Calculated properties

LaIrRhSb2 (space group P4/nmm), neutral Sb vacancy (5-fold site), 30-atom cell / DFT-r2SCAN / density of states within about 0.4 eV of the Fermi energy: 0.612 states/eV per atom
MgHfZn11 (space group P-1), Ga substituting for Zn (next to 10 Zn), 1 in 22 / optB88-vdW / density of states within about 0.4 eV of the Fermi energy: 0.235 states/eV per atom
tetragonal AgCs5O2Te (space group P4/mmm, #123), Vac_O (q = 0), relative to the pure elements, supercell of 36 atoms / SevenNet-0 (machine-learned potential) / E_f: 2.59 eV
orthorhombic AlGaS4Sr (space group I222, #23) / DFT-r2SCAN / heat of formation: -1.52 eV atom⁻¹
NpO5Se, Sc_Np in a sheet, substitution level 1/4 / LDA+U / ionization potential (IP): 7.73 eV
tetragonal AlGa4Mn (space group I4/mcm, #140), H_i (q = 0), 24-atom supercell / DFT-r2SCAN / density of states within about 0.4 eV of the Fermi energy: 0.443 states/eV per atom / electron spin polarization in an energy window around EF: -23.59 % / total magnetic moment per cell: 7.574 μB / maximum site-projected spin moment: 2.211 μB
monoclinic ordered Zr1.5Ti0.5CdAu (space group P2_1/m, #11) / PET-OMat-S (machine-learned potential) / arithmetic mean of the Voigt and Reuss shear moduli: 38.02 GPa / Hill-averaged Young's modulus: 101.0 GPa / maximum phonon frequency at Γ (simulation cell): 230.4 cm⁻¹ / enthalpy of mixing ΔH_mix from the P21/m end members Ti2CdAu and Zr2CdAu: 8.689 meV/atom / Poisson's ratio (Voigt–Reuss–Hill average): 0.328 / longitudinal wave velocity of the polycrystalline aggregate: 3.946 km s⁻¹
perovskite copper selenite, Te_Se, dopant: Te, 12.5% / mBJ / total magnetic moment per cell: 8 μB / maximum site-projected spin moment: 0.796 μB